Computed values

1. [Pd(OH)₂(H₂O)₂] in aqueous solution, square planar, singlet: ωB97M-V/SMD//B3LYP-D4 with no outer waters Pd-OH bond order (Wiberg) 0.51, Pd–O(H2O) WBI 0.22